Formula & Space group & System & Theory & Result \\
\hline
tetragonal Li₃NbO₄ & I4/mmm, #139 & - & DFT-PBEsol & lattice parameter a 4.096 angstrom; c-axis lattice parameter 8.429 angstrom; crystal density 4.173 g cm⁻³; ⟨dNN⟩ 1.999 angstrom \\
CsVS2 & C2/c & - & DFT-PBEsol & lattice parameter a 7.315 angstrom; cell length b 12.26 angstrom; c-axis lattice parameter 5.538 angstrom; crystal density 3.567 g cm⁻³; ⟨dNN⟩ 2.554 angstrom; interaxial angle β in the conventional cell 111.6 ° \\
rhombohedral LaCoH₆ & R3̄m, #166 & (0001) biaxial strain, ε = -1% & DFT-r2SCAN & lattice parameter a 4.490 angstrom; c-axis lattice parameter 11.43 angstrom; crystal density 5.087 g cm⁻³; ⟨dNN⟩ 1.636 angstrom; minimum first-shell coordination distance d_min of H 1.514 angstrom; distance from H to its farthest first-shell neighbor 1.514 angstrom \\
MgBeSi2P4 & I-4 & - & DFT-r2SCAN & lattice parameter a 5.368 angstrom; c-axis lattice parameter 10.42 angstrom; crystal density 2.360 g cm⁻³; ⟨dNN⟩ 2.269 angstrom \\